First-principles data

crystal  space group  functional  bulk modulus [GPa]
orthorhombic Fe₆Ni₃Si₂Ge  Imm2  PBEsol  211